Q: What does r²SCAN give for hexagonal Cs$_{6}$Br$_{5}$Cl in P-62m, no. 189?
A: The E$_{f}$ is -2.11 eV/atom.

Task: estimate the r²SCAN result for cubic ZnCaK$_{2}$F$_{6}$ in Fm-3m, no. 225.
Answer: E$_{f}$ -3.26 eV/atom

Task: estimate the r²SCAN result for K3RbCl4F4 in No. 38.
Answer: E$_{f}$ -2.01 eV/atom

Task: estimate the LDA result for CaSn2Te3 in Immm.
Answer: E$_{f}$ -0.72 eV/atom